Simulation summary

| compound | symmetry | functional | result |
|---|---|---|---|
| MgTa3Ru4 | I4/mmm | r2SCAN | average Mg Bader charge 1.60 e; average Ta Bader charge 1.23 e; average Ru Bader charge -1.32 e |
| La3Cu2Ge3 | Cmcm | r2SCAN | principal component of the electric field gradient at the copper site 7.09 ×10²¹ V/m²; η of the EFG at Cu 0.08; unsigned quadrupole coupling constant (QCC) of Cu 37.7 MHz; highest-frequency Cu NQR line 18.9 MHz |
| Ca2Cu3AuAs4 | P-4m2 | r2SCAN | bare Drude plasma energy 4.30 eV; smallest principal Drude plasma energy ħω_p 2.42 eV; lowest bulk plasmon energy 14.85 eV; percentage of solar radiation absorbed by an opaque slab 48 %; daylight transmittance of a 10 nm film 33 %; spectral width of the hyperbolic regime 0.51 eV |
| Ca3Ir2Si4 | C2/m | r2SCAN | ε2^inter(0.5 eV) 37; ε2^inter(0.75 eV) 27; ε2^inter(1 eV) 21; ε2^inter(1.25 eV) 20; ε2^inter(1.5 eV) 16; ε2^inter(2 eV) 14 |